Formula & System & Theory & Remark & Infrared intensity (per cell, field normal to the surface) [km/mol] \\
\hline
hydroxylated (101) face of α-cristobalite SiO₂ with 4.9 OH nm⁻² present as single silanols & band of the O-H stretch of hydrogen-bonded OH bonded to Si (the lower in wavenumber of 2 such; one mode per cell) at the reacting site after the step Si-O-H* + HfCl4 → Si-O-HfCl3* + HCl (earlier: SiCl4 binds at O-H and loses Cl as HCl, then H2O replaces the grafted group's Cl with OH, releasing HCl (three times)), cell area 1.6 nm² & rev-vdW-DF2 & not checked against measurements; the product may have lower forms & 26 \\